Calculated properties

Hf1 Ni1 Pt1 Zn1 (space group F4̄3m, cubic) / HSE06 hybrid DFT / formation energy: -0.72 eV/atom